First-principles data

| compound | symmetry | functional | remark | net spin moment [μB per atom] |
|---|---|---|---|---|
| o-CsCu5S3 | - | r2SCAN+rVV10 | - | 0.00 |
| KLiPt3 | P-6m2 | DFT (PBE) | - | 0.12 |
| Lu2BiO4I | P4mm | optB86b-vdW | - | 0.00 |
| Rh2As | Fm-3m | DFT (PBE) | - | 0.00 |
| AgZn4As3 | R-3m | DFT (PBE) | - | 0.00 |
| CsFe(CO3)2 | R-3 | r2SCAN meta-GGA | - | 0.00 |
| AuInSe2 | P-42_1m | r2SCAN+rVV10 | - | 0.00 |
| Mn2Au3 | I4/mmm | r2SCAN meta-GGA | - | 0.00 |
| MgCuSi | P4/nmm | r2SCAN meta-GGA | - | 0.00 |
| InTaS2 | P2_1/m | r2SCAN+rVV10 | - | 0.00 |
| CsTaF6 | P6_3mc | DFT (PBE) | - | 0.00 |
| LiClO4·3H2O | P6_3mc | r2SCAN+rVV10 | - | 0.00 |
| LaCo3H | R3m | r2SCAN meta-GGA | the magnetic order is undecided | 0.00 |
| CuMn2F6 | Cmc2_1 | r2SCAN+U | - | 0.00 |
| Rb3FeO4 | Fmm2 | r2SCAN+U | - | 0.00 |
| Rb2CuAgC4 | I4/mmm | r2SCAN meta-GGA | - | 0.00 |
| Na3AlS3 | C2 | r2SCAN+rVV10 | - | 0.00 |
| FeBe2P2 | P-3m1 | DFT (PBE) | - | 0.00 |
| Ti4W3Os5Si6 | C2 | DFT (PBE) | - | 0.00 |
| NaLa(CO3)2 | Pmc2_1 | DFT (PBE) | - | 0.00 |
| TaCr2 | Fd-3m | DFT (PBE) | - | 0.00 |
| K3Fe2O4 | Fddd | r2SCAN meta-GGA | - | 0.00 |
| Na2CdPb | Fm-3m | r2SCAN meta-GGA | - | 0.00 |
| La2RuIrC4 | Pc | r2SCAN meta-GGA | - | 0.00 |
| Rb3NiO3 | Amm2 | r2SCAN meta-GGA | - | 0.00 |
| V2FeB7 | R-3m | DFT (PBE) | - | 0.00 |
| BaCrF4 | I4/mcm | r2SCAN+U | the magnetic order is undecided | 0.67 |
| Ba3Mg3Bi4 | I-43d | r2SCAN+rVV10 | - | 0.00 |
| GeTa2MoO10 | Cm | r2SCAN meta-GGA | - | 0.00 |
| HoLuS3 | R3c | r2SCAN+rVV10 | 4f moments left out | 0.00 |
| K2FeVS4 | P4_222 | r2SCAN meta-GGA | - | 0.00 |
| Ni7CuAs | P4_2/mnm | DFT (PBEsol) | - | 0.16 |